Calculated properties

Calculations on rhombohedral Tl₂PbMnBr₆ (R3̄) with r²SCAN+U+rVV10 yield a magnitude of the Mn quadrupole coupling constant of 2.59 MHz, a frequency of the uppermost Mn NQR line of 0.778 MHz, an electric field gradient V_zz at Br of 16.5 ×10²¹ V/m², a η_Q(Br) of 0.10, a magnitude of the Br quadrupole coupling constant of 123 MHz and a frequency of the uppermost Br NQR line of 61.5 MHz.
Calculations on orthorhombic ErPt₃Al₅ (Pnma) with r²SCAN yield a bulk elastic modulus of 145 GPa.
Calculations on tetragonal Cs₂KCr₂Br₇ (I4/mmm) with r²SCAN+U+rVV10 yield a net spin moment of 0.67 μ_B/atom.
With r²SCAN, we obtain for trigonal Hf₃GaCN (P3̄m1) an intensity reflection coefficient at 450 nm of 52 %, an intensity reflection coefficient at 550 nm of 54 %, an intensity reflection coefficient at 633 nm of 54 % and an intensity reflection coefficient at 650 nm of 54 %.
With r²SCAN, we obtain for monoclinic Y₂Nb₄Zn₃C₃ (C2/c) a formation energy per atom of -0.54 eV/atom.
With r²SCAN, we obtain for monoclinic Ba₃Sr₂Ga₂ (C2/m) a single-crystal elastic constant C44 of 8.1 GPa, a single-crystal elastic constant C55 of 7.0 GPa, a single-crystal elastic constant C66 of 13.7 GPa, a single-crystal elastic constant C15 of -2.3 GPa, a single-crystal elastic constant C25 of -0.7 GPa and a single-crystal elastic constant C35 of 1.4 GPa.
Calculations on monoclinic copper(II) bromide (CuBr₂) (C2/m) with r²SCAN+U+rVV10 yield a mean Bader charge on copper atoms of 0.81 e and a mean Bader charge on bromine atoms of -0.40 e.
Calculations on tetragonal TiCu₄ZnAl₂ (I4₁/amd) with r²SCAN yield an imaginary dielectric function ε_2 (interband only) at 3 eV of 16 and an imaginary dielectric function ε_2 (interband only) at 5 eV of 9.6.